Simulation summary

According to HISS, a neutral missing F atom (V_{F}) (site 5 of 6) in a sheet of MnAs2F12 (supercell of 45 atoms) has a valence band maximum below the vacuum level of 8.5 eV.

At the GGA-PBEsol level, a neutral missing Ni atom (V_{Ni}) in Ni2BaSi (P63/mmc) (supercell of 32 atoms) shows a N(E) within ~0.4 eV of EF of 0.694 states/eV per atom.

At the GGA-PBEsol level, the (001) surface of UB2C (Pmma) (8.1 Å film) shows a N(E) within ~0.2 eV of EF of 1.288 states/eV per atom.

According to optB88-vdW, Mo3Ta5 (Pmm2) has a N(E) within ~0.4 eV of EF of 0.875 states/eV per atom.

According to vdW-DF-C09, the Au2RbAsS4 (010) surface (I222) (11.8-Å-thick slab) has a valence band maximum below the vacuum level of 5.8 eV.

According to GGA-PBEsol, GaInSrO4 (Imma) has a compression modulus of 132 GPa.

At the MACE-MPA-0 (machine-learned potential) level, the TiHfGe (001) surface (I4/mmm) (22.1-Å-thick slab) shows a surface energy per unit area of 1.7 J/m^2.

At the N12-SX level, the (100) surface of PoGa2Se4 (I4/m) (11.3 Å film) shows a valence band maximum below the vacuum level of 6.0 eV.